DFT results

Sr4N2HBr [R-3m, no. 166] / SevenNet-l3i5 (machine-learned potential) / elastic modulus C44: 20.08 GPa / Poisson's ratio (Voigt–Reuss–Hill average): 0.269 / polycrystalline longitudinal sound velocity: 4.241 km s⁻¹ / shear sound speed (polycrystalline): 2.383 km s⁻¹ / Debye temperature from elastic constants: 278.9 K